DFT results

Formula, Case, Theory, Shortest Sc-C distance [Å], Shortest Sc-Cl distance [Å]
gaseous ScEtCl2⁻, "doublet, rearranged, anion of: dichloro(ethyl)scandium", ωB97X-D3(BJ), 2.257, 2.416